DFT results

## PbScF7 (P-1)
r2SCAN meta-GGA results
mass of F2 liberated in step 1 per unit mass of starting material: 4.9 %

## PbBeF6 (P-1, No. 2)
r2SCAN meta-GGA results
mass of F2 liberated in step 1 per unit mass of starting material: 5.8 %

## silver trifluoride (P6122, No. 178)
r2SCAN meta-GGA results
mass of F2 liberated in step 1 per unit mass of starting material: 3.8 %

## BeMnF6 (Imm2)
r²SCAN+U results
mass of F2 liberated in step 1 per unit mass of starting material: 10.7 %

## MnTi2F9 (P-3m1)
r2SCAN meta-GGA results
mass of F2 liberated in step 1 per unit mass of starting material: 5.9 %

## ZrSnF8 (P42/m, No. 84)
r2SCAN meta-GGA results
mass of F2 liberated in step 1 per unit mass of starting material: 5.2 %